Simulation summary

Be2AlGaSi2N6 (space group P1) | PBEsol | cell volume per atom 9.2 Å³ per atom
SiI3 (space group R-3) | evGW0@r2SCAN | theoretical minimum direct energy gap 5.471 eV
BaLa2CuS5 (space group I4/mcm) | r2SCAN | mean density of states in a window of roughly ±0.4 eV centred on EF 0.549 states/eV per atom
orthorhombic lutetium nickelate, shear strain of +6.75% between the [010] and [100] directions | PBEsol | total magnetic moment per atom 0.17 μB per atom